N_O with added H near the a-HfO$_2$/a-InGaZn$_4$O$_7$ interface, 6.7 Å from interface 1 on the amorphous InGaZn$_4$O$_7$ side by DFT-r2SCAN (remark: one site in one model; includes a wider rearrangement of the stack; the passivant doesn't stay bonded at the defect; its depth differs with its charge; not checked against measurements) -> binding energy (positive if bound) relative to interstitial H 5.8 Å into the amorphous InGaZn$_4$O$_7$, Fermi level at the VBM of amorphous InGaZn$_4$O$_7$ 0.47 eV